formula; space group; case; method; remark; result
cubic Y₂O₃; -; Bi at the Y position (BiY), on the Y site with 6 O neighbours at a mean 2.28 Å, net spin 0 μB at charge +2 and 1 μB at charge +1; DFT-HSE06; "one charge is never the lowest (negative U); the host also self-traps holes; such barriers missed their lab check, and real ones can be far lower"; "classical thermal barrier for hole capture from the 1D configuration-coordinate model, starting charge state +1 0.10 eV; Marcus activation energy for hole capture by the defect in charge state +1 0.07 eV"
ordered Hf₀.₅Zr₀.₅O₂; Pc; Au at the Hf position (AuHf), net spin 0 μB at charge +1 and 1 μB at charge 0; HISS; "the host also self-traps holes; such barriers missed their lab check, and real ones can be far lower"; "classical thermal barrier for hole capture from the 1D configuration-coordinate model, starting charge state 0 0.00 eV; Marcus activation energy for hole capture by the defect in charge state 0 0.00 eV"
cubic Sc₂O₃; -; O-site vacancy (VO), net spin 0 μB at charge +2 and 1 μB at charge +1; DFT-r2SCAN; such barriers missed their lab check, and real ones can be far lower; "classical electron capture barrier at charge +2 from the configuration coordinate diagram 0.15 eV; Marcus barrier for conduction-band electron capture by the +2 charge state 0.13 eV; classical thermal barrier for hole capture from the 1D configuration-coordinate model, starting charge state +1 0.67 eV; Marcus activation energy for hole capture by the defect in charge state +1 0.61 eV"
quartz (SiO₂); P3₂21; Ge–C complex (GeSi–CSi), net spin 1 μB at charge -1 and 0 μB at charge -2; DFT-r2SCAN; "one charge is never the lowest (negative U); the same atoms are lower as another defect; such barriers missed their lab check, and real ones can be far lower"; "classical electron capture barrier at charge -1 from the configuration coordinate diagram 0.05 eV; Marcus barrier for conduction-band electron capture by the -1 charge state 0.04 eV; Marcus activation energy for hole capture by the defect in charge state -2 1.86 eV"
baddeleyite-type HfO₂; -; O–H complex (Oᵢ–Hᵢ), net spin 0 μB at charge +1 and 1 μB at charge 0, in a metastable form at charge 0; DFT-r2SCAN; "one charge is never the lowest (negative U); the host also self-traps holes; from an extrapolated curve; such barriers missed their lab check, and real ones can be far lower"; "classical thermal barrier for hole capture from the 1D configuration-coordinate model, starting charge state 0 0.09 eV; Marcus activation energy for hole capture by the defect in charge state 0 0.15 eV"
cubic CdTe; -; Pb at the Cd position (PbCd), net spin 1 μB at charge +1 and 0 μB at charge 0; DFT-HSE06; such barriers missed their lab check, and real ones can be far lower; "classical electron capture barrier at charge +1 from the configuration coordinate diagram 0.66 eV; Marcus barrier for conduction-band electron capture by the +1 charge state 0.84 eV; classical thermal barrier for hole capture from the 1D configuration-coordinate model, starting charge state 0 0.10 eV; Marcus activation energy for hole capture by the defect in charge state 0 0.07 eV"
zinc-blende ZnSe; F-43m; Ge on Zn's site, net spin 0 μB at charge +2 and 1 μB at charge +1; HISS; "from an extrapolated curve; such barriers missed their lab check, and real ones can be far lower"; classical electron capture barrier at charge +2 from the configuration coordinate diagram 0.30 eV
α-Al₂O₃; R3̄c; interstitial Fe atom (Feᵢ), net spin 3 μB at charge +1 and 2 μB at charge 0; DD-r²SCAN; such barriers missed their lab check, and real ones can be far lower; "classical electron capture barrier at charge +1 from the configuration coordinate diagram 0.07 eV; Marcus barrier for conduction-band electron capture by the +1 charge state 0.06 eV"
monoclinic ZrO2; P21/c; interstitial N, net spin 0 μB at charge -1 and 1 μB at charge -2; HISS; "a lower electronic state was found; one charge is never the lowest (negative U); one vibration describes it poorly; the carrier changes its orbital on the way; the host also self-traps holes; such barriers missed their lab check, and real ones can be far lower"; classical thermal barrier for hole capture from the 1D configuration-coordinate model, starting charge state -2 1.12 eV
wurtzite ZnO; P6₃mc; Cr at the Zn position (CrZn), net spin 2 μB at charge +2 and 3 μB at charge +1; DFT-r2SCAN; such barriers missed their lab check, and real ones can be far lower; classical thermal barrier for hole capture from the 1D configuration-coordinate model, starting charge state +1 0.00 eV
diamond cubic Si; Fd3̄m; C–N complex (Cᵢ–N_Si), net spin 1 μB at charge 0 and 0 μB at charge -1; DFT-HSE06; such barriers missed their lab check, and real ones can be far lower; "classical electron capture barrier at charge 0 from the configuration coordinate diagram 0.00 eV; Marcus barrier for conduction-band electron capture by the 0 charge state 0.00 eV; Marcus activation energy for hole capture by the defect in charge state -1 1.01 eV"
cubic GaP; -; P-site vacancy (VP), net spin 0 μB at charge -1 and 1 μB at charge -2; HISS; "one charge is never the lowest (negative U); such barriers missed their lab check, and real ones can be far lower"; "classical electron capture barrier at charge -1 from the configuration coordinate diagram 0.02 eV; Marcus barrier for conduction-band electron capture by the -1 charge state 0.02 eV"